First-principles data

Formula & Symmetry & System & Functional & Remark & Work function [eV] \\
\hline
AgInBi & F-43m, #216 & (110) face, 7.2 Å thin film & HSE03 & - & 4.4 \\
SnBiSe3 & P21/m, #11 & (010) face, 6.0 Å thin film & HSE06 & - & 5.1 \\
BaMnFeP2 & I-4m2 & (100) surface, 7.6 Å film & BEEF-vdW & - & 3.6 \\
TiMo4S8Se2 & - & substitutional Re impurity at the Mo site (site 2 of 4) in a sheet, substituted fraction x = 1/8 & HSE06 & doubtful & 5.5 \\
MgAg3Zn3 & - & (0001)-oriented film, thickness: approx. 9 Å, indexing: ordered cell & HSE06 & - & 4.5 \\
MoSi2-type Au2Al & I4/mmm & (100) surface, 8.3 Å film & MVS & - & 4.4 \\
BaPdSi3 & I4mm, #107 & (100) face, 6.6 Å thin film & MS-PBEl & - & 3.4 \\
TiMnS4 & P2/m, #10 & ultrathin sheet, 2-layer slab & LDA & - & 6.1 \\
K2N2Cl & - & (010) film, about 8 Å thick (on the ordered crystal's own axes) & optB86b-vdW & - & 1.9 \\
LaNiCu2 & P-1, #2 & (110) face, 12.1 Å thin film & HSE06 & - & 3.0 \\
Au2PdSn & I-4m2, #119 & (100) face, 8.2 Å thin film & PBEsol & - & 4.8 \\
RuPtP & F-43m & (110) surface, 15.7 Å film & r2SCAN+SOC & - & 4.9 \\
Y7Pt2Se2 & Imm2, #44 & (010) face, 22.6 Å thin film & optB88-vdW & - & 3.8 \\
La2CoCuO6 & R-3 & (11-20) surface, 5.5 Å film & r2SCAN+rVV10 & - & 5.4 \\
Au4CuGa & Cmmm, #65 & (010) face, 10.9 Å thin film & vdW-DF3-opt2 & - & 5.2 \\
Nb5Au & Cmmm, #65 & (100) face, 4.6 Å thin film & r²SCAN & - & 4.3 \\
Ta2W2Mo & R-3m, #166 & (0001) face, 13.7 Å thin film & PBEsol & - & 3.8 \\
Zr2Ni4GaSb & P-3m1, #164 & (10-10) face, 3.6 Å thin film & HSE06 & - & 3.5 \\
Hf2Ni2Zn3 & C2/m, #12 & (100) face, 4.1 Å thin film & PBEsol & - & 3.8 \\
NbPd & - & (100) film, about 9 Å thick (on the ordered crystal's own axes), with V for the outermost Nb & r²SCAN & doubtful & 4.1 \\
Sc8RuCu2 & C2/m, #12 & (110) face, 8.9 Å thin film & r2SCAN+SOC & - & 3.2 \\
Ti2AgAl3 & Cmmm, #65 & (010) face, 18.6 Å thin film & HSE06 & - & 4.2 \\
MgYPt2Si2 & P-3m1, #164 & (11-20) face, 8.4 Å thin film & r2SCAN+SOC & - & 4.3 \\
LaPd2Sn2 & C2/m, #12 & (110) face, 13.0 Å thin film & r²SCAN & - & 4.5 \\
PdNiIn2Bi & P3m1, #156 & (11-20) face, 4.5 Å thin film & HSE06 & - & 4.3 \\
TaRhNiCu & I-4m2 & (100) surface, 7.6 Å film & HSE06 & - & 4.6 \\
lutetium orthovanadate & - & (001)-oriented film, thickness: approx. 8 Å, indexing: ordered cell, substitution: Se for outermost O & HSE06 & doubtful & 4.9 \\
Hf2NiCu3Al2 & P3m1, #156 & (11-20) face, 10.4 Å thin film & r²SCAN & - & 4.6 \\
L12 Ni3Fe & Pm-3m & (311) surface, 6.3 Å film & LDA & - & 4.6 \\
CaLa2Pd2 & P4/mbm, #127 & (101) face, 12.7 Å thin film & HSE06 & - & 2.8 \\
Ru2Co3 & C2/m, #12 & (100) face, 10.9 Å thin film & mBEEF & - & 4.8 \\
Y5AuCu4 & P4/mmm & (101) surface, 10.2 Å film & PBEsol & - & 3.5 \\